Compound & Case & Theory & Remark & E_form per atom (vs. bulk metal) [eV] & Energy released per atom on forming the adsorbed cluster from free gas-phase atoms (positive if exothermic) [eV] & Binding energy relative to separate adsorbed clusters of 2 and 2 atoms (positive if bound) [eV] \\
\hline
Al_4 cluster on monolayer WSe2 & lowest form found, unreacted with the surface & r2SCAN+rVV10 & this method missed its lab check & 1.72 & 2.02 & 2.42 \\